{"compound": "LiAlS2", "space_group": "Pna21, no. 33", "method": "DFT-r2SCAN", "absorption length at 30.4 nm (TDDFT) [nm]": 487.1, "absorption length at 58.4 nm (TDDFT) [nm]": 29.1, "30.4 nm reflectivity calculated with time-dependent DFT [%]": 0.16, "58.4 nm reflectivity calculated with time-dependent DFT [%]": 6.4, "optical penetration depth at 30.4 nm divided by that at 58.4 nm": 16.7}
{"compound": "PdSnPo", "space_group": "P213", "method": "r²SCAN with spin-orbit coupling", "r2SCAN average energy separation of spin-split bands at the Fermi level [meV]": 117}
{"compound": "LiCdInS2", "space_group": "P3m1", "method": "a calculation of effective masses (r²SCAN on HSE06's structure, without spin-orbit coupling)", "smallest principal effective mass of holes [m_0]": 0.20, "effective hole mass m_h* along the direction of largest mass [m_0]": 1.63, "vertical energy spacing from the valence band edge to the next band below [eV]": 1.08, "minimum interband spacing to the next-higher band over near-edge electron states [eV]": 2.04, "minimum vertical separation between the two highest valence bands near the VBM (r2SCAN) [eV]": 0.98}
{"compound": "HgZn2S3", "space_group": "P61, no. 169", "method": "r²SCAN+rVV10", "lowest zone-centre optical mode frequency [1/cm]": 26, "highest Γ-point phonon frequency including LO–TO splitting [1/cm]": 339}
{"compound": "LuAlF6", "space_group": "Fm-3m, no. 225", "method": "PBE0", "calculated smallest direct gap [eV]": 10.25, "volumetric mass density [g cm⁻³]": 4.28}
{"compound": "LiBr3·H2O", "space_group": "Cm, no. 8", "method": "r²SCAN+rVV10", "heat of formation [eV atom⁻¹]": -0.94}
{"compound": "BaTaN2", "space_group": "P4/nmm", "method": "DFT-r2SCAN", "largest site-resolved magnetic moment [μ_B]": 0.09, "absolute spin polarisation at the Fermi level [%]": 0.0}
{"compound": "RbCuTiTe3", "space_group": "Pnna", "method": "r²SCANh", "volume per atom [Å³/atom]": 34.2}
{"compound": "SrNi2Sb2", "space_group": "I4/mmm, no. 139", "method": "DFT-r2SCAN", "heat of formation [eV atom⁻¹]": -0.56}
{"compound": "Be(N3)2", "space_group": "P42/m, no. 84", "method": "r²SCAN+rVV10", "calculated smallest direct gap [eV]": 4.93}
{"compound": "Lu2SbCl2", "space_group": "P-3m1, no. 164", "method": "r²SCAN+rVV10, from the optical spectrum", "conduction-electron plasma energy [eV]": 3.38}
{"compound": "BiCdO2I", "space_group": "Cmcm, no. 63", "method": "r²SCAN+D4", "volumetric mass density [g cm⁻³]": 7.66}